DFT results

crystal & symmetry & case & experimental value & theory & result \\
\hline
Co2La & P6/mmm & - & - & r2SCAN meta-GGA & ρ 7.19 g/cc; cohesive energy 4.46 eV per atom; density of states at the Fermi level 0.28 per eV per atom \\
GaTiZr & P63/mmc & - & - & GGA-PBE & magnetization M 0.00 μB/atom \\
Ir7Lu3B2 & R-3m & spin-restricted & - & GGA-PBE & bulk modulus B_0 219 GPa \\
elpasolite ScNaCs2Br6 & - & - & - & r2SCAN meta-GGA & ρ 3.95 g/cc; energy above the convex hull of competing phases -12 meV/atom; cohesive energy 3.48 eV per atom \\
demicheleite-(Cl) (bismuth sulfochloride) & - & - & band gap 1.89 eV (SbSI type) & HSE06 with spin-orbit coupling & calculated E_g 1.88 eV \\
LiBO2 & I-42d & - & LiBO2 (P21/c): density 2.18 g/cm³ & r2SCAN meta-GGA & ρ 2.89 g/cc; cohesive energy 5.89 eV per atom \\
Co2(PO4)F & I41/amd & - & - & r2SCAN meta-GGA & max. AM spin splitting 0.56 eV; average altermagnetic spin splitting 0.104 eV; E(lowest non-altermagnetic order) − E(lowest altermagnetic order) 5.8 meV per magnetic atom \\
BiCs & P21/c & - & - & r²SCAN+rVV10 & magnetization M 0.00 μB/atom \\
CuPtLa & P63/mmc & - & - & r2SCAN meta-GGA & formation energy from the elements -0.81 eV per atom \\
AlLa & Pm-3m & - & - & r2SCAN meta-GGA & modulus of rigidity (G) 32 GPa; modulus of elasticity 79 GPa \\
GaNa2BO4 & Pc & - & - & r2SCAN meta-GGA & ρ 3.69 g/cc; energy above the convex hull of competing phases 53 meV/atom; cohesive energy 5.01 eV per atom \\
BiSc3 & P63/mmc & - & - & r2SCAN meta-GGA & maximum local magnetic moment 0.47 Bohr magnetons; magnetic polarization J 0.00 T; absolute DOS spin polarization at E_F 0.0 %; magnetic energy difference ΔE = E_other − E_FM (lowest-energy other order) -5 meV per magnetic atom \\
RbNiC2N2Br & I4/mmm & - & - & r2SCAN meta-GGA & formation energy from the elements -0.40 eV per atom \\
copper gallium diselenide (CuGaSe2) & Pna21 & - & CuGaSe2 (I-42d): cohesive energy 3.456 eV per atom (mass spectrometry); CuGaSe2 (chalcopyrite, I-42d): density 5.56 g/cm³ & r2SCAN meta-GGA & ρ 5.54 g/cc; energy above the convex hull of competing phases 8 meV/atom; cohesive energy 3.51 eV per atom \\
arsenic (As) & Pmma & - & As (yellow): formation enthalpy 14.6 kJ/mol, or 0.151 eV/atom (relative to grey arsenic) & r2SCAN meta-GGA & formation energy from the elements 0.01 eV per atom \\
CdXe2Br2 & R-3m & - & - & HSE06 hybrid DFT & calculated smallest direct gap 4.51 eV \\